DFT results

[r2SCAN+rVV10] alpha-TeVO4(001) surface, 18.1 Å thin film: total magnetic moment per atom = 0.2 Bohr magnetons per atom
[HISS] XA-type AlFeMn2: total magnetic moment per atom = 2.5 Bohr magnetons per atom
[DFT (LDA)] Ni2AgCuBa2F12 (C2, monoclinic): total magnetic moment per atom = 0.3 Bohr magnetons per atom
[DFT (r2SCAN)] Mn2Ga2Ge (P-3m1), (10-10) surface, 3.5 Å film: total magnetic moment per atom = 1.5 Bohr magnetons per atom
[r2SCAN+rVV10] Fe4Pd5 (I4/mmm): total magnetic moment per atom = 1.6 Bohr magnetons per atom
[GAM] Pt8Co(110) surface (I4/mmm, tetragonal), 11.7 Å thin film: total magnetic moment per atom = 0.6 Bohr magnetons per atom
[PBEsol+SOC] CrNaF6(001) surface (Fm-3m, cubic), 8.1 Å thin film: total magnetic moment per atom = 0.1 Bohr magnetons per atom
[DFT-PBEsol] Co6Fe3Al2In (Immm): total magnetic moment per atom = 1.2 Bohr magnetons per atom
[hybrid DFT (HSE06)] EuHfS3 (Pnma): total magnetic moment per atom = 1.4 Bohr magnetons per atom
[DFT-PBEsol] FePdOTe(101) surface (P4/nmm, tetragonal), 3.5 Å thin film (remark: doubtful: the cells may differ in a second way, such as a distortion that only some of them made, so their differences needn't come from the stated change): total magnetic moment per atom = 0.9 Bohr magnetons per atom
[optB88-vdW] Fe4Co (Fmmm), (010) surface, 5.9 Å film: total magnetic moment per atom = 2.4 Bohr magnetons per atom
[vdW-DF2] Ni4CoMnMg2N2 (I4/mmm, tetragonal) (remark: not the ground state): total magnetic moment per atom = 0.4 Bohr magnetons per atom
[v2-sregTM] GaCo5 (C2/m, monoclinic): total magnetic moment per atom = 1.3 Bohr magnetons per atom
[hybrid DFT (HSE06)] GaNi3Mn (C2/c, monoclinic): total magnetic moment per atom = 1.1 Bohr magnetons per atom
[DFT (LDA)] NiFeB (Ima2, orthorhombic): total magnetic moment per atom = 0.7 Bohr magnetons per atom
[HISS] Fe4Co3PtNi2 (Amm2), (010) surface, 7.2 Å film: total magnetic moment per atom = 2.0 Bohr magnetons per atom
[HISS] monoclinic MnGeO3 (remark: not the ground state): total magnetic moment per atom = 1.0 Bohr magnetons per atom
[DFT (r2SCAN)] NiRhFeMo(100) surface (I-4m2, tetragonal), 9.1 Å thin film (remark: doubtful): total magnetic moment per atom = 0.7 Bohr magnetons per atom
[DFT-PBEsol] NiCoZn2Mg4F16 (P-1, triclinic): total magnetic moment per atom = 0.2 Bohr magnetons per atom
[TASK] AlCu3Ti2(010) surface (Cmmm, orthorhombic), 12.7 Å thin film: total magnetic moment per atom = 0.4 Bohr magnetons per atom
[DFT (LDA)] Al3Cr, film, in (0001) orientation,, t ≈ 9 Å, outermost Al atoms replaced with In: total magnetic moment per atom = 0.3 Bohr magnetons per atom
[DFT (r2SCAN)] hollandite-type MnO2(110) surface, 13.7 Å thin film (remark: not the ground state): total magnetic moment per atom = 1.0 Bohr magnetons per atom
[hybrid DFT (HSE06)] SnGaMn, film, in (001) orientation,, t ≈ 12 Å, outermost Sn atoms replaced with In: total magnetic moment per atom = 1.3 Bohr magnetons per atom
[DFT-PBEsol] CoRuZrSc(110) surface (P4mm, tetragonal), 4.5 Å thin film: total magnetic moment per atom = 0.0 Bohr magnetons per atom